* C20H18I4N4O2 [P-1, no. 2]: r2SCAN+rVV10 electron density of states mass 1.4 m_e, effective density of conduction states at 300 K 4.1e+19 per cm³, distance to the next conduction band 0.05 eV, hole mass 0.18 m_e, hole density of states mass 1.5 m_e, effective density of valence states at 300 K 4.7e+19 per cm³
* PbUSn2S6 [R3]: r2SCAN+rVV10 electron density of states mass 28 m_e, effective density of conduction states at 300 K 3.7e+21 per cm³, distance to the next conduction band 0.13 eV, hole mass 2.0 m_e, hole density of states mass 1.9 m_e, effective density of valence states at 300 K 6.8e+19 per cm³
* AgGa(SeO3)2 [Pnma, no. 62]: r2SCAN electron density of states mass 0.76 m_e, effective density of conduction states at 300 K 1.7e+19 per cm³, distance to the next conduction band 0.18 eV, hole mass 6.2 m_e, hole density of states mass 10 m_e, effective density of valence states at 300 K 8.1e+20 per cm³
* C9H14O3 [P-1, no. 2]: r2SCAN+rVV10 electron density of states mass 5.8 m_e, effective density of conduction states at 300 K 3.5e+20 per cm³, distance to the next conduction band 0.08 eV, hole mass 19 m_e, hole density of states mass 11 m_e, effective density of valence states at 300 K 8.9e+20 per cm³
* CsKBr2F2 [I4mm, no. 107]: r2SCAN+rVV10 electron density of states mass 1.7 m_e, effective density of conduction states at 300 K 5.6e+19 per cm³, distance to the next conduction band 2.74 eV, hole mass 2.3 m_e, hole density of states mass 8.1 m_e, effective density of valence states at 300 K 5.8e+20 per cm³
* TlBaVS4 [P21/m]: r2SCAN+rVV10 electron density of states mass 2.2 m_e, effective density of conduction states at 300 K 8.4e+19 per cm³, distance to the next conduction band 0.07 eV, hole mass 1.3 m_e, hole density of states mass 2.5 m_e, effective density of valence states at 300 K 1e+20 per cm³
* K4La3BiS8 [R-3m, no. 166]: r2SCAN+rVV10 electron density of states mass 1.4 m_e, effective density of conduction states at 300 K 4.1e+19 per cm³, distance to the next conduction band 0.00 eV, hole mass 2.1 m_e, hole density of states mass 8.1 m_e, effective density of valence states at 300 K 5.8e+20 per cm³
* Cs3BaPb2F9 [P-3m1, no. 164]: r2SCAN electron density of states mass 2.3 m_e, effective density of conduction states at 300 K 9e+19 per cm³, distance to the next conduction band 0.09 eV, hole mass 0.86 m_e, hole density of states mass 0.81 m_e, effective density of valence states at 300 K 1.8e+19 per cm³
* Tl2Zr(AsO4)2 [P-3, no. 147]: r2SCAN electron density of states mass 1.6 m_e, effective density of conduction states at 300 K 4.9e+19 per cm³, distance to the next conduction band 0.44 eV, hole mass 3.3 m_e, hole density of states mass 8.0 m_e, effective density of valence states at 300 K 5.7e+20 per cm³
* Cu2Ge(PO4)2(OH)2·4H2O [P2_1/c, no. 14]: r2SCAN electron density of states mass 14 m_e, effective density of conduction states at 300 K 1.3e+21 per cm³, distance to the next conduction band of its spin 0.00 eV, hole mass 27 m_e, hole density of states mass 20 m_e, effective density of valence states at 300 K 2.2e+21 per cm³
* Na5Li3Ti2S8 [C2/c]: r2SCAN electron density of states mass 2.5 m_e, effective density of conduction states at 300 K 9.8e+19 per cm³, distance to the next conduction band 0.04 eV, hole mass 3.1 m_e, hole density of states mass 3.3 m_e, effective density of valence states at 300 K 1.5e+20 per cm³
* Sr3SnS4 [Pmm2, no. 25]: r2SCAN+rVV10 electron density of states mass 0.72 m_e, effective density of conduction states at 300 K 1.5e+19 per cm³, distance to the next conduction band 1.40 eV, hole mass 0.31 m_e, hole density of states mass 0.51 m_e, effective density of valence states at 300 K 9.2e+18 per cm³